When PbS2 (I4/mcm) is calculated with r²SCAN+rVV10, the bulk modulus is 61 GPa. We ran r²SCAN on scandium hafnium carbide (Sc6Hf2C7) (Fm-3m) and found that its volume is 14 Å³/atom. When an interstitial hydrogen atom in La6Y13Pt45 intermetallic (R3m) is calculated with r²SCAN, the binding energy of one added H atom is 1.19 eV, the volume that one added H atom takes up is -1.2 Å³ and the change of the cell's net moment with one H atom added is 0.00 μB. When gallium oxide (Ga33O47) (Pm) (face: (2 1 0)) is calculated with r²SCAN, with faces that a learned potential relaxed and DFT didn't, the formation energy of a 5 nm particle, from slabs that a learned potential relaxed and DFT didn't is -1.916 eV per atom. When NaSrCaSiO4F (P2_1/c) is calculated with r²SCAN, the net magnetic moment is 0.0 μB/atom. When a (001) slab of KCoGa6 intermetallic (P4/mmm) is calculated with r²SCAN+rVV10, the work function is 2.0 eV. When sodium bismuth telluride (Na3Bi4Te8) (P-3m1) is calculated with r²SCAN+rVV10, the formation energy is -0.5 eV/atom. When SrAl3 intermetallic (Cmcm) is calculated with r²SCAN, the volume is 24 Å³/atom.